* intergranular diffusion of O along the Σ13 (431)[-111] symmetric tilt grain boundary of bcc W: DFT (PBEsol) (remark: the same calculation in r2SCAN missed its lab check) energy barrier for interstitial oxygen migration parallel to [-111] 0.83 eV, energy barrier for interstitial oxygen migration parallel to [2-57] 1.74 eV